We ran r2SCAN+rVV10 on cubic BAs(111)B/rhombohedral RbTmS<sub>2</sub>(0001) and found that its W<sub>sep</sub> is 0.471 J m-2 and its shortest nearest-neighbor distance across the interface is 3.50 Å. When cubic GaAs(110)/monoclinic In<sub>6</sub>S<sub>7</sub>(100) is calculated with r2SCAN+rVV10, the W<sub>sep</sub> is 0.827 J m-2, the shortest nearest-neighbor distance across the interface is 2.28 Å and the interface dipole is -0.351 eV. We ran r2SCAN+rVV10 on fcc Au(100)/tetragonal Rb<sub>2</sub>HgO<sub>2</sub>(001), fit 2 (remark: this method failed a lab check: work of separation) and found that its W<sub>sep</sub> is 0.409 J m-2. When I4/mmm NbPd3(001) on Pbca ZnSb(100) is calculated with r2SCAN+rVV10 (remark: this method failed a lab check: work of separation), the W<sub>sep</sub> is 2.84 J m-2. When P63/mmc WB2(0001) on Cmcm ScGe2(010) is calculated with r2SCAN+rVV10, the W<sub>sep</sub> is 4.81 J m-2, the shortest nearest-neighbor distance across the interface is 2.58 Å and the work function of the film minus that of the substrate is -0.232 eV. When hexagonal SrAg<sub>5</sub>(0001)/cubic BAs(111)B is calculated with r2SCAN+rVV10 (remark: this method failed a lab check: work of separation), the W<sub>sep</sub> is 1.70 J m-2. We ran r2SCAN+rVV10 on P6/mmm MgB2(10-11) on Im-3m V(110), fit 2 and found that its W<sub>sep</sub> is 4.51 J m-2, its shortest nearest-neighbor distance across the interface is 2.19 Å and its work function of the film minus that of the substrate is -1.38 eV. When cubic CdSe(100)/orthorhombic Ba<sub>2</sub>PdF<sub>6</sub>(100) is calculated with r2SCAN+rVV10, the W<sub>sep</sub> is 0.916 J m-2, the shortest nearest-neighbor distance across the interface is 2.26 Å and the interface dipole is 0.0541 eV. When orthorhombic SiSe<sub>2</sub>(100)/hexagonal WSe<sub>2</sub>(0001) is calculated with r2SCAN+rVV10, the W<sub>sep</sub> is 0.161 J m-2, the shortest nearest-neighbor distance across the interface is 3.63 Å and the interface dipole is -0.0615 eV. We ran r2SCAN+rVV10 on orthorhombic CaZrO<sub>3</sub>(001)/tetragonal CuInSe<sub>2</sub>(110) and found that its W<sub>sep</sub> is 1.06 J m-2, its shortest nearest-neighbor distance across the interface is 1.95 Å and its interface dipole is -1.10 eV. We ran r2SCAN+rVV10 on rhombohedral Ni<sub>3</sub>S<sub>2</sub>(10-11)/fluorite CaF<sub>2</sub>(111), fit 2 (remark: this method failed a lab check: work of separation) and found that its W<sub>sep</sub> is 0.336 J m-2. We ran r2SCAN+rVV10 on tetragonal Sn(101)/orthorhombic IrGe(001) and found that its W<sub>sep</sub> is 1.96 J m-2, its shortest nearest-neighbor distance across the interface is 2.62 Å and its work function of the film minus that of the substrate is -0.672 eV. We ran r2SCAN+rVV10 on 413 MAX phase AlTi<sub>4</sub>N<sub>3</sub>(0001)/CsCl-type HoHg(111) and found that its W<sub>sep</sub> is 3.07 J m-2, its shortest nearest-neighbor distance across the interface is 2.86 Å and its work function of the film minus that of the substrate is 0.955 eV. When orthorhombic Rh<sub>2</sub>O<sub>3</sub>(100)/monoclinic TaON(100) is calculated with r2SCAN+rVV10, the W<sub>sep</sub> is 3.06 J m-2, the shortest nearest-neighbor distance across the interface is 1.93 Å and the interface dipole is -2.00 eV. When layered LiNbO<sub>2</sub>(0001)/rock-salt KI(100) is calculated with r2SCAN+rVV10, the W<sub>sep</sub> is 0.570 J m-2, the shortest nearest-neighbor distance across the interface is 2.58 Å and the interface dipole is -1.57 eV. We ran r2SCAN+rVV10 on orthorhombic SrRuO<sub>3</sub>(010)/tetragonal BaTiO<sub>3</sub>(100) (remark: this method failed a lab check: work of separation) and found that its W<sub>sep</sub> is 2.92 J m-2. When bilayer MoCoTeO6 is calculated with r2SCAN+rVV10, the work of separation W<sub>sep</sub> is 0.542 J m-2, the interlayer shear stiffness is 47.4 GPa/nm and the vertical distance between the layers' facing surface atoms is 1.27 Å. When orthorhombic ScAlN<sub>2</sub>(010) [wurtzite (10-10)]/rhombohedral Al<sub>2</sub>O<sub>3</sub>(01-12), fit 2 is calculated with r2SCAN+rVV10, the W<sub>sep</sub> is 1.72 J m-2, the shortest nearest-neighbor distance across the interface is 1.93 Å and the interface dipole is -1.06 eV. We ran r2SCAN+rVV10 on cubic ZrO<sub>2</sub>(111)/rhombohedral KTbS<sub>2</sub>(0001) and found that its W<sub>sep</sub> is 0.217 J m-2, its shortest nearest-neighbor distance across the interface is 2.84 Å and its interface dipole is 1.24 eV. When Fm-3m Rb2TeCl6(110) on P4mm BaTiO3(110) is calculated with r2SCAN+rVV10, the W<sub>sep</sub> is 0.791 J m-2, the shortest nearest-neighbor distance across the interface is 1.89 Å and the interface dipole is 0.179 eV. We ran r2SCAN+rVV10 on tetragonal LaOF(100)/cubic InSb(110) and found that its W<sub>sep</sub> is 0.399 J m-2, its shortest nearest-neighbor distance across the interface is 2.10 Å and its interface dipole is -1.52 eV. We ran r2SCAN+rVV10 on fcc Pt(100)/cubic VN(100) and found that its W<sub>sep</sub> is 2.73 J m-2, its shortest nearest-neighbor distance across the interface is 2.04 Å and its work function of the film minus that of the substrate is 1.97 eV. We ran r2SCAN+rVV10 on fcc Pt(111)/hexagonal Pt<sub>2</sub>Ge(11-21) and found that its W<sub>sep</sub> is 3.56 J m-2, its shortest nearest-neighbor distance across the interface is 2.40 Å and its work function of the film minus that of the substrate is 0.541 eV. We ran r2SCAN+rVV10 on trigonal SrSb<sub>2</sub>O<sub>6</sub>(11-20)/monoclinic ZrSe<sub>3</sub>(001) and found that its W<sub>sep</sub> is 0.293 J m-2, its shortest nearest-neighbor distance across the interface is 2.93 Å and its interface dipole is 0.601 eV.